First-principles data

Compound	System	Method	Remark	⁹¹Zr isotropic hyperfine coupling constant [MHz]
m-zirconium dioxide	complex of a Sr-on-Zr substitution and a N-on-O substitution, charge +2, spin 1/2, on the O site with 3 Zr at a mean 2.09 Å, about C1 symmetry, nucleus: Zr with 7 O at 2.01 to 2.35 Å, 3.15 Å from the atom with the most spin	HSE06	the isotropic part is numerically unsure by about 3 MHz; the isotropic part lacks core polarization	-13.9